Simulation summary

| compound | symmetry | theory | result |
|---|---|---|---|
| intermetallic La3Ag4Zn2 | C2/m | DFT (r2SCAN) | number of electrons in occupied 3d states per Zn atom 10; Zn 3d-band center vs. E_F (occupied states) -7.36 eV |
| barium strontium tungsten nitride Ba7Sr5W4N16 | P21 | DFT (r2SCAN) | number of electrons in occupied 5p states per Ba atom 6.0; barycentre of the filled part of the Ba 5p band referenced to the valence band edge E_v -11.91 eV; number of electrons in occupied 5d states per W atom 3.9; barycentre of the filled part of the W 5d band referenced to the valence band edge E_v -2.89 eV; number of electrons in occupied 2p states per N atom 4.4; barycentre of the filled part of the N 2p band referenced to the valence band edge E_v -1.52 eV |
| PdI2Br | Pmmn | r2SCAN+rVV10 | number of electrons in occupied 4d states per Pd atom 8.9; Pd 4d-band center vs. E_F (occupied states) -3.46 eV; number of electrons in occupied 5p states per I atom 5.1; I 5p-band center vs. E_F (occupied states) -2.65 eV; number of electrons in occupied 4p states per Br atom 5.2; Br 4p-band center vs. E_F (occupied states) -3.22 eV |
| RbFeSeS | C2/m | r2SCAN+rVV10 | number of electrons in occupied 3p states per S atom 4.9; barycentre of the filled part of the S 3p band referenced to the valence band edge E_v -2.70 eV |
| La2FeRuAs2O2 | P-4m2 | DFT (r2SCAN) | number of electrons in occupied 2p states per O atom 4.7; O 2p-band center vs. E_F (occupied states) -4.27 eV |
| Ca3SbAs | Cmce | r2SCAN+rVV10 | number of electrons in occupied 4p states per As atom 5.0; barycentre of the filled part of the As 4p band referenced to the valence band edge E_v -1.65 eV |
| MnNpBr5 | C2/c | r2SCAN+U | number of electrons in occupied 3d states per Mn atom 5.2; barycentre of the filled part of the Mn 3d band referenced to the valence band edge E_v -3.99 eV; number of electrons in occupied 6d states per Np atom 1.7; number of electrons in occupied 5f states per Np atom 4.2; barycentre of the filled part of the Np 5f band referenced to the valence band edge E_v -0.54 eV; number of electrons in occupied 4p states per Br atom 5.4 |
| MgSnGeCl6 | P42nm | r2SCAN+rVV10 | number of electrons in occupied 3p states per Cl atom 5.5; barycentre of the filled part of the Cl 3p band referenced to the valence band edge E_v -2.97 eV |